DFT results

DFT-r2SCAN run on MgCa2AsSb in Cmc21, at 6 GPa (remark: doubtful) finished: average high-frequency dielectric constant = 8.806, n_avg (long-wavelength limit, mean over directions) = 2.967
optB86b-vdW run on PbSnNb10 in C2/m finished: electronic density of states near the Fermi level (within about 0.4 eV) = 0.849 states/eV per atom
r2SCAN+D3(BJ) run on CuMgO2 in Cmme, -3% uniaxial strain along [010] finished: electronic density of states near the Fermi level (within about 0.2 eV) = 0.247 states/eV per atom, energy difference ΔE with respect to the unstrained lattice = 7.265 meV/atom, tension-positive uniaxial stress = -8.699 GPa
DFT-r2SCAN run on GaLa3C in Pm-3m, on the lattice of Gd3GaC finished: electronic density of states near the Fermi level (within about 0.2 eV) = 0.647 states/eV per atom
PET-OMat-S+D3(BJ) (machine-learned potential) run on MgCd2ZnS4 in P-42m finished: bulk modulus K = 62 GPa
r2SCAN+D3(BJ) run on SbN2S2 in C2/m finished: cell length a = 6.447 Å, cell length b = 3.686 Å, c-axis length = 9.669 Å, ρ = 3.114 g/cc, average distance from each atom to its closest neighbor = 2.014 Å, average distance from S to its 3 nearest neighbors = 2.629 Å
vdW-DF-C09 run on SrCO3 in Imm2 finished: effective mass of electrons = 0.57 mₑ
DFT-r2SCAN run on Cs2Li4LaAcAs4 in C2/m (remark: doubtful) finished: effective mass of electrons = 0.47 mₑ